First-principles data

Task: estimate the r2SCAN+rVV10 result for one Br atom on free-standing pristine monolayer 1H-WSe2 (where it lands).
Answer: theoretical gap between the filled and empty levels at Γ (in a periodic sheet of 81 atoms) 0.46 eV

Q: What does HSE06-D3(BJ) on r2SCAN+rVV10 geometries give for one H atom on free-standing monolayer h-BN with a single N vacancy (the relaxed defect's two sides differ, and one is called the upper, at the transition state for passing through)?
A: The theoretical gap between the filled and empty levels at Γ (in a periodic sheet of 71 atoms) is 3.62 eV.

Task: estimate the r2SCAN+rVV10 result for one He atom + pristine 1L-MoSe2 (1H phase, no substrate) (in its energy well inside the pore).
Answer: theoretical gap between the filled and empty levels at Γ (in a periodic sheet of 81 atoms) 0.85 eV

Q: What does HSE06-D3(BJ) on r2SCAN+rVV10 geometries give for an isolated H2 molecule on a perfect, unsupported 1H-MoTe2 monolayer (in the physisorbed state)?
A: The theoretical gap between the filled and empty levels at Γ (in a periodic sheet of 63 atoms) is 1.52 eV.

Task: estimate the HSE06-D3(BJ) on r2SCAN+rVV10 geometries result for one H2 molecule on free-standing monolayer 1H-WS2 with a vacancy of one W and three of its S neighbours (cut from the upper face) (dissociated, with chemical bonding to the sheet) (remark: the defect has reconstructed, with an atom moved to another site; one such state, which may not be the lowest).
Answer: theoretical gap between the filled and empty levels at Γ (in a periodic sheet of 77 atoms) 0.89 eV

Q: What does HSE06-D3(BJ) on r2SCAN+rVV10 geometries give for one Ar atom on defective freestanding ML 1H-MoSe2 (single Se vacancy in the top plane) (in its physisorption well on the way out below)?
A: The theoretical gap between the filled and empty levels at Γ (in a periodic sheet of 80 atoms) is 1.59 eV.